When Au4Bi3In4Sn (#6) is calculated with PBEsol, the bulk elastic modulus is 60 GPa.
When Hf3NiRu2 (#123) is calculated with MACE-MPA-0 (machine-learned potential), the bulk elastic modulus is 165 GPa.
We ran MACE-MPA-0+D3(BJ) (machine-learned potential) on Cl6CsLiSn (#149) and found that its bulk elastic modulus is 14 GPa.
We ran PET-OMat-S (machine-learned potential) on AuCuIn (#107) and found that its bulk elastic modulus is 85 GPa.